Simulation summary

DFT-r2SCAN predicts that the C-P pair (interstitial C and P on Cu's site) in Cu in Fm-3m (108-site supercell, 4.04 Å apart, sharing 1 host neighbour, C beside 6 Cu) (remark: not checked against measurements; may not be converged with the k-mesh) has a binding energy (positive if they attract) of -0.006 eV.